Q: What does ωB97M-V/SMD//B3LYP-D4 give for the aqueous cleavage of the Si-Si bond of SiH2-SiH2 in the ring SiH2(SiH2)5 (a cluster model of amorphous silicon) by HF (3 further explicit waters, etchant at 1 mol/L, associative path) (remark: this method missed its lab check)?
A: The ΔE_elec of the reactant complex vs. separated reactants is -20.1 kJ/mol, the electronic energy of the first transition state (Si–F bond formation with 2 hydrogen transfers) with respect to the isolated reactants is 34.9 kJ/mol, the electronic energy change on forming the intermediate adduct from the isolated reactants is 26.5 kJ/mol, the ΔE(TS2) relative to separated reactants, Si-Si bond cleavage with H transfer is 61.5 kJ/mol and the ΔEel(separated reactants → product complex) is -90.7 kJ/mol.